When a neutral Hf vacancy in HfGe in Fm-3m (32-atom cell) is calculated with r²SCAN, the density of states within about 0.4 eV of the Fermi level is 0.281 states/eV per atom.
We ran HSE06 on a $\mathrm{Va_{Nb}}^{0}$ center in Ba$_{2}$BiNbO$_{6}$ in No. 87 (relative to the pure elements, supercell of 40 atoms) (remark: doubtful: it includes the strain energy of another functional's geometry) and found that its defect formation energy is 11.6 eV.
We ran LDA on Zn substituting for Ga in Ti4GaGeN2 in P-6m2 (1 in 4) (remark: doubtful: it includes the strain energy of another functional's geometry) and found that its substitution energy is 0.7 eV.
When Co$_{7}$NiCu$_{4}$ in No. 156 is calculated with AM05, the density of states within about 0.4 eV of the Fermi level is 0.882 states/eV per atom, the spin polarisation near the Fermi level is -36.67 % and the largest spin moment on one atom is 1.549 μB.
When a $\mathrm{Cu_{Co}}$ center (site 2 of 3) in NbCo$_{5}$Al$_{4}$ in No. 123 (1 out of 20) is calculated with MS1, the density of states within about 0.4 eV of the Fermi level is 0.367 states/eV per atom.
We ran OFR2 on Ti$_{3}$Pd$_{5}$ in No. 123 and found that its density of states within about 0.4 eV of the Fermi level is 0.732 states/eV per atom.
We ran TM on a $\mathrm{Cu_{Rh}}^{0}$ center in RhCu$_{7}$ in No. 225 (periodic cell with 32 atoms) and found that its density of states within about 0.4 eV of the Fermi level is 0.404 states/eV per atom.
We ran r²SCAN on In substituting for Sn in NiAs-type PtSn in P63/mmc (1 in 16) and found that its density of states within about 0.4 eV of the Fermi level is 0.358 states/eV per atom.